We ran DFT (PBEsol) on the (11-20) rhombohedral YMn2Si surface (No. 160) (film 11.5 angstroms in thickness) and found that its magnetic moment is 0.28 μ_B/atom.
We ran r2SCAN meta-GGA on the (100) surface of Y2NBi (P4/nmm) (9.0 Å film) and found that its IP is 3.32 eV.
We ran MACE-MPA-0 (machine-learned potential) on a neutral Ca vacancy (site 2 of 2) in SrCa4S5 (C2/m) (30-atom cell, from the pure elements) and found that its E_form is 5.79 eV.
When a neutral vacancy on the Ru sublattice in cubic Nb2MoRu (No. 225) (32-atom simulation cell) is calculated with HSE06 hybrid DFT, the DOS near E_F (about ±0.4 eV) is 0.280 states/eV per atom.
We ran MACE-MPA-0 (machine-learned potential) on trigonal Hf2TiSiC4 (No. 156) (remark: doubtful: it relaxed to a cell whose proportions differ from the given one's by over 8%) and found that its lowest zone-centre optic mode frequency (negative when imaginary) is 61.06 cm⁻¹.
When a neutral Ba vacancy in Ba2SrReO6 (R-3) (30-atom cell) is calculated with PBE0-1/3, the calculated maximum bandgap in the neighbourhood of the Fermi energy is 2.583 eV, the calculated gap between the highest occupied and lowest unoccupied levels is 1.014 eV, the net μ_spin per cell is 1 Bohr magnetons and the largest local spin magnetic moment μ_spin is 0.481 Bohr magnetons.
We ran HISS+SOC on the (100) tetragonal ordered Cs0.2Rb0.8Br surface (No. 139) (film 9.8 angstroms in thickness) and found that its IP is 6.50 eV.
When triclinic SrAs2Se3S (No. 1) is calculated with TM, the ΔE_mix vs. P1 SrAs2S4 and P1 SrAs2Se4 is -10.91 meV per atom.
We ran HSE06 hybrid DFT on the (001) monoclinic CaLaAgTe3 surface (No. 11) (film 9.5 angstroms in thickness) and found that its electron affinity (EA) is 3.82 eV.
When a (100) film of InP (about 14 Å thick, with Sb for the outermost P) is calculated with HISS, the IP is 4.66 eV.
We ran DFT (PBEsol) on the (010) surface of InAuNiSn (C2/m) (8.3 Å film) and found that its DOS near E_F (about ±0.2 eV) is 0.581 states/eV per atom.
We ran HSE06 hybrid DFT on the (010) orthorhombic ordered Mg0.5Zn0.5S surface (No. 26) (film 20.3 angstroms in thickness) and found that its calculated lowest direct bandgap is 3.795 eV.